Gd-doped, O-deficient tetragonal Hf0.5Zr0.5O2 (P42/nmc) with Gd on 12.5% of cation sites and compensating vacancies on 3.12% of O sites, clamped to the polar phase's (001) plane at -2% biaxial strain, in its own lowest orientation, one quasi-random Hf14Zr14Gd4O62 cell
functional: r2SCAN+rVV10
remark: the tetragonal cell is distorted, and is tetragonal only on average; nearer to cubic than to tetragonal
effective CN of Gd: 7.4
mean bond length at Gd sites: 2.335 angstrom
effective CN of Hf: 6.6
mean bond length at Hf sites: 2.122 angstrom
effective CN of Zr: 6.9
mean bond length at Zr sites: 2.153 angstrom

BuNH2 adsorbed on Ru(0001), with a quarter layer of O in hcp hollows (2×2), coverage 0.99 per nm², intact
functional: vdW-DF2
remark: not checked against measurements
E_ads (negative for stable adsorption): -1.43 eV

ferroelectric LiNbO3, Cr interstitial defect
functional: r2SCAN with HSE06 band edges
remark: a lower state may be missing; the guest may have taken a host atom's site; a further charge may be stable
most positive stable charge: 6 e

vacancy-compensated Al-doped Pca2₁ ZrO2, Al on 6.25% of cation sites and vacancies on 1.56% of O sites, (111) film at 0% biaxial strain, one quasi-random Zr30Al2O63 cell, uniform polarization reversal with oxygen crossing the cation planes, through Pbcm
functional: r2SCAN+rVV10
remark: this method missed its lab check; real films switch at far lower fields
intrinsic coercive field for forward switching, from the steepest slope of the energy path: 15.6 MV/cm
homogeneous-switching coercive field from the path's steepest slope, backward: 13.3 MV/cm

the third intermediate in the aqueous cleavage of the Si-N bond of Si(NH2)2F-NHSiH3 (a cluster model of silicon nitride) by H2SO4, 3 further explicit waters, etchant at 1 mol/L, its parts already together, associative path; at this point: adduct
functional: ωB97M-V/SMD//B3LYP-D4
Si–N(leaving group) Wiberg bond index: 0.80
IAO net charge q(Si) of the central atom: 1.85 e
IAO partial charge of the leaving nitrogen atom: -1.19 e
Si-O WBO (newly formed bond): 0.73

tetragonal SrTiO3(001) exposing a bare TiO2 surface plane, etch step *OH + *OH → *O + H2O(g) (H2O forming from OH and a neighbouring OH; once the site has reacted with 2 HBr), 1.21 nm² cell
functional: HSE06-D3(BJ)//r2SCAN+rVV10
remark: not checked against measurements; other bonds change too; the initial surface may have a lower form
energy change of the step to separated products, at the best site found: 1.47 eV

m-phase HfO2(001) on an amorphous SiO2 layer, O atom (bonded to 1 Si at 1.61 Å and 2 Hf at 2.25 to 2.31 Å; 4.6 Å from the defect's centre; 0.2 Å into the monoclinic HfO2 from the interface) at an O vacancy with 2 La in place of 2 Hf beside it (charge -1; spin moment 1 μB; 0.9 Å into the monoclinic HfO2 from the interface) in a stack
functional: PBEsol ΔSCF on HSE06 geometries
remark: atoms' shifts narrowly missed their lab check; one small model of the interface; includes a wider rearrangement of the stack
O 1s chemical shift due to initial-state effects, relative to the same atom in the defect-free system: -0.14 eV
final-state (screening) contribution to the O 1s binding energy shift relative to the same atom in the defect-free structure: -0.03 eV

a-Ga-Zn-O (cation ratio Ga:Zn = 1:1), Zn atom (neighbours O at 1.94, 1.98 and 2.01 Å; H at 1.70 Å; nearest metal Ga at 2.81 Å; 1.7 Å from the defect) at an O vacancy holding two H (charge 0; as two H on metals; the missing O was bonded to 2 Ga and 1 Zn; nearest metals Ga at 1.8 Å, Zn at 1.9 Å, Ga at 2.2 Å, Zn at 3.2 Å and Ga at 3.2 Å)
functional: r2SCAN
remark: such values missed their lab check; a learned potential made the glass
⁶⁷Zn quadrupole coupling constant (C_Q): 16.5 MHz
EFG asymmetry parameter η: 0.47

Si, C–Au complex (C_Si–Au_Si), net spin 1 μB at charge 0 and 2 μB at charge -1
functional: DD-r2SCAN
remark: the spin is unsure
offset ΔQ of the potential energy curve minima for charge states 0 and -1: 1.43 amu^½ Å
maximum displacement of any atom between the q = 0 and q = -1 geometries: 0.09 angstrom

Bi_B in free-standing monolayer h-BN
functional: HSE06
thermodynamically stable charge state with the Fermi level at mid-gap: 0.00 e
stable charge state, max.: 0.00 e
most negative stable charge state: -1 e

H + RhCl(PF3)2 → HCl + Rh(PF3)2 (abstraction, gas phase)
functional: PW6B95-D3(BJ)//ωB97X-D3(BJ)
remark: the same calculation in ωB97M-V missed its lab check on activation energies; the saddle lies below the separated products; part of the path wasn't followed, so the barrier may be higher
transition-state enthalpy at 298 K (relative to the separated reactants, doublet path): -125.9 kJ/mol

low-density amorphous InGaZnO4 (4.75 g/cm³), O atom (bonded to 2 Ga and 1 Zn; 3.84 Å from the defect) at interstitial H (charge +1; as a hydroxyl; nearest metals Zn at 2.4 Å, Ga at 2.5 Å, Ga at 2.6 Å, In at 2.8 Å and In at 3.0 Å)
functional: HSE06 on r2SCAN geometries
remark: such values missed their lab check; a learned potential made the glass; includes a lasting rearrangement of the glass
C_Q(¹⁷O): 4.82 MHz

reaction InCl2(NiPr2)(g) + e⁻ → InCl(NiPr2)⁻(g) + Cl(g)
functional: r2SCAN-D4//ωB97X-D3(BJ)
remark: not checked against measurements
minimum energy thermochemically required for the reaction at 0 K: 1.28 eV

α-cristobalite SiO2(101) surface with 4.9 single silanol groups per nm², band of the Mo-O stretch of OH bonded to Mo (one mode per cell) at the reacting site after the step O-MoCl4* + H2O + H2O → O-MoCl3(OH)* + HCl + H2O (earlier: MoCl5 binds at O-H and loses Cl as HCl), 1.6 nm² cell
functional: r2SCAN+rVV10
remark: the product may have lower forms
mean internuclear distance r of the bonds taking part in the stretch: 1.868 angstrom
Cartesian force constant of the bonded pair projected onto the bond axis: 22.3 eV/Å²

amorphous SiO2 with one OH group per six Si atoms (Si36O75H6 model), one HF molecule, at one cell's bottleneck, in a ring of 9 Si and 9 O atoms, centred 2.17 Å from the nearest atom of the undisturbed glass, closest contact H to O 1.73 Å
functional: r2SCAN+rVV10
remark: the glass is a bond-switching model
distance covered in the barrier-crossing hop: 4.0 angstrom
max. net displacement of a matrix atom in the diffusion jump: 0.4 angstrom
migration energy E_m for that individual jump from its shallower side, computed with coarser settings: 0.18 eV
migration energy E_m for that individual jump from its deeper side, computed with coarser settings: 0.44 eV

sublimation 1/2 Sn2(OiPr)2Cl2(s) → SnC3ClH7O(g), molecular crystal, space group P21/c, 2 formula units per primitive cell
functional: rev-vdW-DF2
remark: this method missed its lab check on differences between like compounds; probably too high, as the crystal has no thermal expansion or disorder
entropy change on sublimation at 298 K and 1 bar: 224 J/(mol K)

surface reaction CH2CO(ads) → CH2(ads) + CO(ads) on CoSi2(111)
functional: non-spin-polarized r2SCAN+rVV10//rev-vdW-DF2
remark: the same calculation in rev-vdW-DF2 missed its lab check; these minima needn't be the lowest
E_a (forward, from the last local minimum before the TS): 0.480 eV
reverse barrier from the local minimum just after the transition state: 1.257 eV

single N atom on a freestanding h-BN monolayer with one B vacancy
functional: r2SCAN+rVV10
remark: r2SCAN+rVV10 missed the one such barrier measured; only between two bound sites, not for getting free; leaving the opening costs more; changing places with one of the sheet's atoms may be far easier
through-sheet diffusion barrier measured from the landing position: 0.73 eV

removal of one neutral chlorine atom from HfH2Cl⁺ in vacuum to leave HfH2⁺
functional: ωB97M-V//ωB97X-D3(BJ)
remark: not checked against measurements
dissociation energy at 0 K: 5.06 eV

vacancy-compensated Mg-doped Pca2₁ Hf0.5Zr0.5O2, Mg on 3.12% of cation sites and vacancies on 1.56% of O sites, (001) film at -3% biaxial strain, one quasi-random Zr16Hf15MgO63 cell, uniform polarization reversal with the polar and spacer layers swapping roles
functional: r2SCAN+rVV10
remark: this method missed its lab check; real films switch at far lower fields
intrinsic coercive field for forward switching, from the steepest slope of the energy path: 12.2 MV/cm
homogeneous-switching coercive field from the path's steepest slope, backward: 11.3 MV/cm

gaseous SbOBr3⁺, doublet, cation of: tribromooxoantimony
functional: ωB97X-D3(BJ)
zero-point vibrational energy: 0.132 eV
harmonic frequency of the softest vibrational mode: 56 cm^-1
maximum harmonic vibrational wavenumber: 679 cm^-1

clean Cu(111) vs. amorphous Al2O3 with 7.2 OH/nm², initial uptake of HfCl4 after the inhibitor 3-hexyne (100 Pa; a layer with a one-molecule gap in each cell wherever it stays), precursor at 10 Pa
functional: transition-state theory on optB88-vdW//r2SCAN+rVV10 (no better than guessing on published processes)
remark: r2SCAN+rVV10 missed its lab check on sticking probabilities; first steps on ideal surfaces, not a film's selectivity; one patch of a glass that a learned potential made; the limits are for a further step that takes 1 s or no time; the slab has a lower form; this approach missed its lab check on selectivity; uptake on Al2O3 may be too high
minimum log10 ratio of the uptake rate on Cu(111) to that on Al2O3 at 150 °C: -8.1
minimum log10 ratio of the uptake rate on Cu(111) to that on Al2O3 at 250 °C: -9.6
minimum log10 ratio of the uptake rate on Cu(111) to that on Al2O3 at 350 °C: -10.6
upper bound of log_10(r_Cu(111)/r_Al2O3), r = uptake rate, at 150 °C: 0.0
upper bound of log_10(r_Cu(111)/r_Al2O3), r = uptake rate, at 250 °C: 0.0
upper bound of log_10(r_Cu(111)/r_Al2O3), r = uptake rate, at 350 °C: 0.0

Re(0001) whose terrace holds 5.7 Cl atoms per nm², etch step *ReCl3 + *Cl → ReCl4(g) (the Re is an adatom, and takes Cl from the terrace), 1.05 nm² cell
functional: r2SCAN+rVV10
remark: not checked against measurements
E_rxn to the adsorbed product state: 0.00 eV
ΔE_reaction (product adsorbed, most stable form found): -0.39 eV

one additional O atom incorporated in an amorphous Ti37Al27C36 matrix, in one cell, at the highest saddle of the easiest endless path, with nearby atoms Al 1.80, Al 1.87, Ti 1.96, Ti 2.46 Å away, without zero-point energy
functional: RPBE on rescaled r2SCAN geometries
remark: not checked against measurements; the glass itself settled at a site, which makes this unsure; a site's energy may be too low, if the glass itself settled; a most stable site has a host atom moved to another place, and a lower one may have been missed; for H in metallic glasses such barriers are mostly above the measured ones; a learned potential made the glass
E_a,diff: 1.24 eV